Computed values

RPBE predicts that a 2D sheet of molybdenum dioxide (MoO2) (both in-plane lattice constants changed by +1%) has a calculated lowest direct band-gap energy E_dir of 1.653 eV.
HSE06 predicts that manganese(II) chloride (MnCl2) (C2/m) (+2.25% shear, axes [100] and [010]) has a net magnetic moment μ of 0.00 μB per atom.